Simulation summary

compound & system & theory & remark & result \\
\hline
surface step CH$_{3}$CC(O)CCHCHC* + O* → CH$_{2}$CC(O)CCHCHC* + OH* on the (111) face of iridium & - & harmonic transition-state theory on r2SCAN+rVV10//rev-vdW-DF2 & the same calculation in rev-vdW-DF2 missed its lab check on barriers & log10 k$_{fwd}$ (s⁻¹ per site, unit coverages) at 200 °C -0.2; log10 k$_{fwd}$ (s⁻¹ per site, unit coverages) at 300 °C 2.2; log10 k$_{fwd}$ (s⁻¹ per site, unit coverages) at 400 °C 3.8; log10 k$_{b}$ (s⁻¹ per site, unit coverages) at 300 °C 2.6 \\
surface reaction MoOF_ads → MoO_ads + F_ads on single-crystal Mo(110) & - & harmonic transition-state theory on rev-vdW-DF2 & this method missed its lab check on barriers & log10 k$_{fwd}$ (s⁻¹) at 200 °C 4.3; log10 k$_{fwd}$ (s⁻¹) at 300 °C 5.7; log10 k$_{fwd}$ (s⁻¹) at 400 °C 6.7; log10 k$_{b}$ (s⁻¹ per site, unit coverages) at 300 °C 10.5 \\
the reaction TiNF3* + H* → TiNF2* + HF* on N/Ti-terminated TiN(100) & - & harmonic transition-state theory on optB88-vdW//rev-vdW-DF2 & the same calculation in rev-vdW-DF2 missed its lab check on barriers; freeing the products takes more than this barrier; a reactant or product has no intact minimum & log10 k$_{fwd}$ (s⁻¹ per site, unit coverages) at 200 °C -5.7; log10 k$_{fwd}$ (s⁻¹ per site, unit coverages) at 300 °C -2.3; log10 k$_{fwd}$ (s⁻¹ per site, unit coverages) at 400 °C 0.0 \\
reaction EtCpH* → (EtCp)* + H* on Ni/Si-terminated NiSi(010) (axes b < a < c) & EtCpH: 1-ethylcyclopentadiene & harmonic transition-state theory on RPBE//rev-vdW-DF2 & - & log10 k$_{fwd}$ (s⁻¹) at 200 °C 5.2; log10 k$_{fwd}$ (s⁻¹) at 300 °C 6.7; log10 k$_{fwd}$ (s⁻¹) at 400 °C 7.7; log10 k$_{b}$ (s⁻¹ per site, unit coverages) at 300 °C 6.7; log10 of the probability of reaction per surface impingement from the gas at 300 °C -5.5 \\
reaction BC* → B* + C* on Al-terminated θ-CuAl2(001) & - & harmonic transition-state theory on r2SCAN+rVV10//rev-vdW-DF2 & the same calculation in rev-vdW-DF2 missed its lab check on barriers; the saddle has no imaginary mode on a rigid slab; the barrier may be too low, as DFT didn't follow the whole path & log10 k$_{fwd}$ (s⁻¹) at 200 °C -6.6; log10 k$_{fwd}$ (s⁻¹) at 300 °C -3.2; log10 k$_{fwd}$ (s⁻¹) at 400 °C -0.8; log10 k$_{b}$ (s⁻¹ per site, unit coverages) at 300 °C 3.9 \\
*CH$_{3}$O → *CH$_{3}$ + *O on Al$_{3}$Ti(110) (Al-terminated) & - & harmonic transition-state theory on optB88-vdW//rev-vdW-DF2 & the same calculation in rev-vdW-DF2 missed its lab check on barriers & log10 k$_{fwd}$ (s⁻¹) at 200 °C 5.0; log10 k$_{fwd}$ (s⁻¹) at 300 °C 6.5; log10 k$_{fwd}$ (s⁻¹) at 400 °C 7.6; log10 k$_{b}$ (s⁻¹ per site, unit coverages) at 300 °C -5.1 \\
reaction of adsorbed Cp with adsorbed atomic O to form adsorbed cyclo[CCHCHCHCH] and adsorbed OH on Ru(10-15) & - & harmonic transition-state theory on r2SCAN+rVV10//rev-vdW-DF2 & the same calculation in rev-vdW-DF2 missed its lab check on barriers & log10 k$_{fwd}$ (s⁻¹ per site, unit coverages) at 200 °C -0.8; log10 k$_{fwd}$ (s⁻¹ per site, unit coverages) at 300 °C 1.7; log10 k$_{fwd}$ (s⁻¹ per site, unit coverages) at 400 °C 3.4; log10 k$_{b}$ (s⁻¹ per site, unit coverages) at 300 °C 0.7 \\
the reaction SiH3Cl* → SiH3* + Cl* on Si-terminated CoSi2(111) & - & harmonic transition-state theory on optB88-vdW//rev-vdW-DF2 & the same calculation in rev-vdW-DF2 missed its lab check on barriers & log10 k$_{fwd}$ (s⁻¹) at 200 °C 3.3; log10 k$_{fwd}$ (s⁻¹) at 300 °C 4.8; log10 k$_{fwd}$ (s⁻¹) at 400 °C 5.8; log10 k$_{b}$ (s⁻¹ per site, unit coverages) at 300 °C 0.5; log10 of the probability of reaction per surface impingement from the gas at 300 °C -7.3 \\